DFT results

Calculations on La2CuAgGe2 (P-6m2) with r²SCAN yield an out-of-plane (c-axis) ρλ product of 213.2 10⁻¹⁶ Ω m².